First-principles data

crystal; space group; case; theory; remark; axial ⁹¹Zr hyperfine coupling b (A∥ = a + 2b) [MHz]
monoclinic ZrO2; P2_1/c; Zr-site Tc (Tc_Zr), charge -3, spin 1, about C1 symmetry, nucleus: Zr with 7 O at 2.05 to 2.29 Å, 3.19 Å from the atom with the most spin; r²SCAN on HSE06 geometries; "hardly checked against measurements for such a metal; this charge is never the stable one; the ground state is unsure; the isotropic part lacks core polarization; in a test radical the isotropic part was over 25% off the all-electron value"; 0.36
ordered Hf0.5Zr0.5O2; Pc; Si–Si defect pair (Si_Hf–Si_Hf), polar orthorhombic phase, Hf and Zr in alternate (001) planes, charge -1, spin 1/2, about C1 symmetry, nucleus: Zr with 8 O at 2.15 to 2.62 Å, with the most spin; hybrid DFT (HSE06); "hardly checked against measurements for such a metal; this charge is never the stable one; the orbital term is left out, and may be large; the isotropic part lacks core polarization"; -20.5
zircon (ZrSiO4); -; Al–Y defect pair (Al_Si–Y_Zr), charge -1, spin 1/2, about Cs symmetry, nucleus: Zr with 8 O at 2.11 to 2.28 Å, 2.28 Å from the atom with the most spin; PBEsol on HSE06 geometries; the isotropic part lacks core polarization; 0.37